| Crystal | Space group | System | Functional | Remark | Result |
|---|---|---|---|---|---|
| Ag₄CaSrGe₂S₈ | #16 | - | EV93 | - | hole effective mass (harmonic mean over directions) 0.464 m₀; optical transition energy (median) 5.806 eV |
| Cu₂MgSiTe₃S | #7 | - | PBEsol | doubtful | hole effective mass (harmonic mean over directions) 0.384 m₀ |
| V₂MgCl₆ | #12 | - | SCAN+rVV10 | not the ground state; doubtful | hole effective mass (harmonic mean over directions) 5.694 m₀ |
| ZrHf₂S₃Se₃ | #157 | ultrathin sheet, layer count 1 | mTASK | - | hole effective mass (harmonic mean over directions) 0.254 m₀ |
| HgNO₃I | #62 | ultrathin sheet, 2L | rVV10 | doubtful | hole effective mass (harmonic mean over directions) 3.248 m₀ |
| La2PdO2 | I4/mmm | - | AM05 | - | hole effective mass (harmonic mean over directions) 0.161 m₀ |
| Mg₅SrSe₂S₄ | #5 | - | HSE06 | - | hole effective mass (harmonic mean over directions) 0.498 m₀; mixing energy relative to SrMg₅Se₆ and SrMg₅S₆ in the C2/m structure 10.70 meV atom⁻¹ |
| Ga₅BN₆ | #189 | - | rev-vdW-DF2 | - | hole effective mass (harmonic mean over directions) 1.939 m₀ |
| Bi₂CuK₃Cs₂ | #160 | - | r2SCAN | - | hole effective mass (harmonic mean over directions) 0.829 m₀; mixing energy relative to Cs₅CuBi₂ and K₅CuBi₂ in the R3̄m structure -11.73 meV atom⁻¹ |
| Sc₂S₂Se | #71 | - | r2SCAN | - | hole effective mass (harmonic mean over directions) 0.353 m₀ |
| TiSi3C4 | Cm | - | optB88-vdW | - | hole effective mass (harmonic mean over directions) 1.264 m₀ |
| AlCuSTe | #9 | - | GAM | - | hole effective mass (harmonic mean over directions) 0.485 m₀; isotropic shear modulus μ (Hill approximation) 27.73 GPa; aggregate Young's modulus Y (VRH) 69.62 GPa; νH 0.255; polycrystalline longitudinal elastic wave velocity vl 4.425 km s⁻¹; vt (polycrystal) 2.537 km s⁻¹ |
| Ba3SrSn2O8 | Amm2 | - | PBEsol+D3 | doubtful | hole effective mass (harmonic mean over directions) 1.373 m₀ |
| manganese(II) fluorosulfate | #147 | ultrathin sheet, layer count 1 | r²SCAN+rVV10 | - | hole effective mass (harmonic mean over directions) 3.800 m₀; largest local spin magnetic moment μ_spin 4.440 Bohr magnetons |
| AlCrSe₃ | #11 | ultrathin sheet, 2L | r²SCAN+rVV10 | - | hole effective mass (harmonic mean over directions) 0.648 m₀; largest local spin magnetic moment μ_spin 3.046 Bohr magnetons |
| PbCd₅S₆ | #12 | - | PBEsol | - | hole effective mass (harmonic mean over directions) 0.451 m₀; isotropic shear modulus μ (Hill approximation) 34.13 GPa; aggregate Young's modulus Y (VRH) 89.33 GPa; maximum zone-centre phonon frequency ω_max of the modelled cell 271.8 cm⁻¹; mixing energy relative to PbS and CdS in the Fm3̄m structure -2.390 meV atom⁻¹; νH 0.309 |
| PdTl2Cl6 | Fm-3m | - | r2SCAN | - | hole effective mass (harmonic mean over directions) 1.977 m₀ |
| InCsBr₃ | #2 | - | PBEsol | doubtful | hole effective mass (harmonic mean over directions) 1.694 m₀ |
| GaAgMgCaSe₄ | #82 | - | SOGGA | - | hole effective mass (harmonic mean over directions) 1.934 m₀; isotropic shear modulus μ (Hill approximation) 7.94 GPa; aggregate Young's modulus Y (VRH) 22.61 GPa; maximum zone-centre phonon frequency ω_max of the modelled cell 287.5 cm⁻¹; νH 0.423; polycrystalline longitudinal elastic wave velocity vl 3.720 km s⁻¹ |
| Sc4Sb3AsO12 | R3m | - | MS2 | doubtful | hole effective mass (harmonic mean over directions) 2.504 m₀ |
| InGaS2 | P63mc | sheet, 1 layer | r²SCAN+D4 | - | hole effective mass (harmonic mean over directions) 3.494 m₀ |
| LaAcS₄ | #8 | - | PBEsol | - | hole effective mass (harmonic mean over directions) 0.669 m₀; isotropic shear modulus μ (Hill approximation) 24.27 GPa; aggregate Young's modulus Y (VRH) 64.79 GPa; νH 0.335; polycrystalline longitudinal elastic wave velocity vl 4.309 km s⁻¹ |
| Ge₄Se₇O | #1 | - | PBEsol | - | hole effective mass (harmonic mean over directions) 0.525 m₀; mixing energy relative to GeO₂ and GeSe₂ in the P41212 structure 37.34 meV atom⁻¹ |
| Ga₂Al₃N₃As₂ | #5 | - | HSE06 | doubtful | hole effective mass (harmonic mean over directions) 2.122 m₀ |